Computed values

With GGA-PBEsol, we obtain for a (110)-oriented HfCd surface in P4/nmm, no. 129 (8.6 Å thick layer) a mean nearest-neighbor separation of 2.967 Å, a slab thickness d between the centres of the outermost atoms of 6.304 Å and a shortest interatomic distance d$_{min}$ of 2.940 Å.

Calculations on a (010)-oriented Ti$_2$SiGe surface in C2/m, no. 12 (3.6 Å thick layer) with GGA-PBEsol yield a mean nearest-neighbor separation of 2.627 Å, a slab thickness d between the centres of the outermost atoms of 2.282 Å and a shortest interatomic distance d$_{min}$ of 2.569 Å.